Task: estimate the HSE result for BeZnGe2As4 (I-4, No. 82) (+6.75% shear strain between [100] and [001]).
Answer: average distance from each atom to its closest neighbor 2.325 Å, minimum first-shell distance around As 2.239 Å and d_max from As to its first coordination shell 2.477 Å